Calculated properties

DFT (LDA) gives neutral Va_Ge (site 2 of 3) in ordered Ge0.75Si0.25 in R-3m (+1% biaxial strain in the (0001) plane (cubic {111}), 32-atom supercell) a computed highest occupied to lowest unoccupied eigenvalue gap of 0.000 eV.
hybrid DFT (HSE06) predicts that neutral Va_Mo in a sheet of MoS6W2 (supercell of 36 atoms) has a computed highest occupied to lowest unoccupied eigenvalue gap of 0.815 eV.
SCAN gives Cd substituting for In in wurtzite InN in P63mc (25% Cd) a computed highest occupied to lowest unoccupied eigenvalue gap of 0.000 eV.
DFT (r2SCAN) gives S_P (site 1 of 3) in ordered AlP0.75Sb0.25 in R3m (site fraction 1/12) a computed highest occupied to lowest unoccupied eigenvalue gap of 0.000 eV.